DFT results

| Formula | System | Method | Remark | Work of separation for cleavage within the Ru, with its interfacial layer left attached [J/m²] |
|---|---|---|---|---|
| coincidence interface of Ru(0001) with N-terminated TiN(111) | 16:13 coincidence cell, rotation angle 13.9°, TiN strained by 0.3% and 0.3% | RPBE | not checked against measurements; an idealized interface; its electronic or magnetic state is unsure | 4.90 |
| the coincidence interface of Ru(0001) with N-terminated WC-type TaN(0001) | matched at 16:13 surface cells, rotated by 13.9°, TaN strained by 2.2% and 2.2% | r²SCAN | not checked against measurements; an idealized interface; its electronic or magnetic state is unsure | 5.81 |
| coincidence interface of Ru(0001) with N-terminated wurtzite AlN(000-1) | 4:3 coincidence cell, rotation angle 30°, AlN strained by 0.5% and 0.5% | r2SCAN+rVV10 | not checked against measurements; an idealized interface | 6.14 |
| coincidence interface of Ru(0001) with Si-terminated 3C-SiC(111) | 4:3 coincidence cell, rotation angle 30°, SiC strained by 1.4% and 1.4% | r2SCAN+rVV10 | not checked against measurements; an idealized interface | 5.92 |
| coincidence interface of Ru(0001) with O-terminated α-quartz SiO2(0001) | 13:4 coincidence cell, rotation angle 13.9°, SiO2 strained by -0.9% and -0.9% | RPBE | not checked against measurements; an idealized interface; the bare oxygen-rich face may have a lower form; its electronic or magnetic state is unsure | 4.70 |